{"compound": "amorphous La-Hf-Zr-O (cation ratio La:Hf:Zr = 64:30:6)", "method": "r2SCAN+rVV10", "remark": "a learned potential made the glass", "glass-limit thermal conductivity at 300 K from Cahill's formula [W/m·K]": 0.76, "Cahill–Pohl κ_min in the high-temperature limit [W/m·K]": 0.83, "compressional wave velocity [km s⁻¹]": 4.55, "transverse sound velocity vt [km s⁻¹]": 2.28}
{"compound": "amorphous arsenic-tellurium-sulfur (8 at.% As, 60 at.% Te and 32 at.% S)", "method": "r2SCAN+rVV10", "remark": "a learned potential made the glass; its conductivities tend to be high", "glass-limit thermal conductivity at 300 K from Cahill's formula [W/m·K]": 0.25, "Cahill–Pohl κ_min in the high-temperature limit [W/m·K]": 0.26, "compressional wave velocity [km s⁻¹]": 2.27, "transverse sound velocity vt [km s⁻¹]": 1.21}